Calculations on the C_{O}–H_{i} pair in monoclinic Ga2O3 (charge +3, on the O site with 3 Ga at 1.84 to 1.94 Å, atom: O with 1 C at 1.46 Å and 2 Ga at 1.93 to 2.14 Å, 1.5 Å from the defect) with PBEsol ΔSCF on r2SCAN geometries (remark: such values missed their lab check) yield an O 1s core-level shift relative to the same site in the perfect crystal of 2.37 eV and a ΔEB(O 1s) relative to the perfect-crystal O site average of 2.15 eV. With PBEsol ΔSCF on r2SCAN+rVV10 geometries, we obtain for an O atom (in C3H6O2; bonded to C, and to Si of the surface) of reacted EtCOOH (turned into C4H9O2 (with CH3 from the slab, on Si)) on α-cristobalite SiO2(101) with 2.4 OSiMe3 and 2.4 OH per nm² (coverage 0.61 per nm²) (remark: not checked against measurements; one of several forms of this termination; other products may be lower) a core-level O 1s binding-energy shift (relative to O bonded to C in gaseous EtCOOH) of -1.71 eV. Calculations on an O atom (of a hydroxyl; neighbours Ga at 1.95 Å (which has 4 O), In at 2.24 Å (6 O), In at 2.57 Å (5 O); H at 0.969 Å; 0.97 Å from the defect) at interstitial H (charge +1; as a hydroxyl; nearest metals Ga at 2.5 Å, In at 2.6 Å, In at 2.8 Å, Zn at 2.8 Å and Ga at 2.8 Å) in amorphous InGaZnO4 with LAK ΔSCF on r2SCAN geometries (remark: a learned potential made the glass; without the cell's charged background, about 0.2 eV higher per unit of positive charge) yield an O 1s binding energy relative to the average for oxygen in the defect-free film of 2.02 eV. Calculations on an O atom (neighbours Ga at 1.88 Å (which has 4 O), Ga at 2.02 Å (5 O), In at 2.15 Å (6 O), In at 2.40 Å (6 O); 2.6 Å from the defect) at an O vacancy (charge +2; the missing O was bonded to 2 Ga and 1 Zn; nearest metals Zn at 2.0 Å, Ga at 2.2 Å, Ga at 2.3 Å, Ga at 2.5 Å and Ga at 3.3 Å) in amorphous In-Ga-Zn-O (In:Ga:Zn = 2:1:1) with HSE06 ΔSCF on r2SCAN geometries (remark: not checked against measurements; a learned potential made the glass; without the cell's charged background, about 0.2 eV higher per unit of positive charge) yield an O 1s binding energy relative to the average for oxygen in the defect-free film of 0.68 eV. Calculations on an O atom (bonded to 2 Si at 1.61 to 1.65 Å with an angle of 135°; 3.3 Å from the defect's centre; 0.5 Å into the amorphous SiO2 from the interface) at a Si dangling bond (backed by three Si, a centre of the Pb family) (charge 0; spin moment 1 μB; 1.0 Å into the Si from the interface) in a stack of SiO2-on-silicon system with (110) substrate orientation with PBEsol ΔSCF on HSE06 geometries (remark: atoms' shifts narrowly missed their lab check; one small model of the interface; the mean of any spin-split line) yield an O 1s chemical shift relative to the same atom in the absence of the defect of -0.02 eV. With PBEsol ΔSCF on r2SCAN+rVV10 geometries, we obtain for an O atom (in C5H7O2; bonded to C, and to Ru of the surface; O-C 1.25 Å, O-surface Ru 2.13 Å) of the adsorbed product of the step Cu(acac)2 → Cu(acac)* + acac* on clean Ru(0001) surface (adsorbate coverage of 0.99 per nm²) (remark: not checked against measurements; the product may have lower forms) a XPS chemical shift of O 1s vs. O bonded to 2 H in H2O(g) (adsorbate-free surface work function added) of -3.35 eV. Calculations on an O atom (neighbours Zn at 1.95 Å (which has 4 O), Zn at 2.03 Å (4 O), Zn at 2.07 Å (4 O), In at 2.14 Å (4 O); 2.54 Å from the defect) at an O vacancy holding one H (charge +1; as H on metal; the missing O was bonded to 1 In and 4 Zn; nearest metals Zn at 1.8 Å, Zn at 2.2 Å, In at 2.2 Å, Zn at 2.6 Å and Zn at 2.7 Å) in a-In-Zn-O (cation ratio In:Zn = 1:5) with HSE06 ΔSCF on r2SCAN geometries (remark: not checked against measurements; a learned potential made the glass; without the cell's charged background, about 0.2 eV higher per unit of positive charge) yield an O 1s binding energy relative to the average for oxygen in the defect-free film of 0.20 eV. With r2SCAN ΔSCF, we obtain for Al on Hf's site next to Sn on Hf's site in monoclinic HfO2 (space group P21/c) (charge -3, atom: O with 1 Al at 1.84 Å, 1 Hf at 2.05 Å and 1 Sn at 2.21 Å, 1.8 Å from the defect) (remark: such values missed their lab check) an O 1s core-level shift relative to the same site in the perfect crystal of -1.26 eV, a ΔEB(O 1s) relative to the perfect-crystal O site average of -1.51 eV, an initial-state contribution to the O 1s core-level shift relative to the same site in the perfect crystal of -1.14 eV and a final-state contribution to the O 1s core-level shift relative to the same site in the perfect crystal of -0.12 eV. Calculations on an O atom (of a hydroxyl; neighbours Zn at 2.01 Å (which has 6 O), In at 2.18 Å (5 O), In at 2.36 Å (6 O); H at 0.967 Å; 0.97 Å from the defect) at interstitial H (charge +1; as a hydroxyl; nearest metals Zn at 2.4 Å, In at 2.5 Å, Ga at 2.6 Å, Ga at 2.9 Å and In at 2.9 Å) in amorphous In-Ga-Zn-O (In:Ga:Zn = 3:1:2) with HSE06 ΔSCF on r2SCAN geometries (remark: a learned potential made the glass; includes a lasting rearrangement of the glass; without the cell's charged background, about 0.2 eV higher per unit of positive charge) yield an O 1s binding energy relative to the average for oxygen in the defect-free film of 1.61 eV. With HSE06 ΔSCF on r2SCAN geometries, we obtain for Ge on Zr's site in monoclinic ZrO2 (space group P21/c) (charge -2, atom: O with 3 Zr at 2.10 to 2.16 Å and 1 Ge at 2.70 Å, 2.7 Å from the defect) (remark: such values missed their lab check) an O 1s core-level shift relative to the same site in the perfect crystal of -0.98 eV and a ΔEB(O 1s) relative to the perfect-crystal O site average of -0.74 eV. Calculations on an O atom (bonded to 2 Ga at 1.84 to 1.88 Å and 1 In at 2.07 Å; 4.5 Å from the defect's centre; 4.3 Å into the amorphous InGaZnO4 from the interface) at an O vacancy (charge +2; 6.5 Å into the amorphous InGaZnO4 from the interface) in a stack of amorphous HfO2 on amorphous InGaZnO4 with HSE06 ΔSCF (remark: atoms' shifts narrowly missed their lab check; one small model of the interface) yield an O 1s chemical shift relative to the same atom in the absence of the defect of 0.52 eV. Calculations on an O atom (bonded to 3 Rh of the surface) of reacted O3 (split into O (on Rh) and O2 (on Rh)) on clean Rh(111) surface (adsorbate coverage of 1.01 per nm²) with RPBE ΔSCF on r2SCAN+rVV10 geometries (remark: not checked against measurements; other products may be lower) yield an O 1s core-level shift vs. O-bonded O in gaseous O3 (adsorbate-free surface work function added to the binding energy) of -6.66 eV.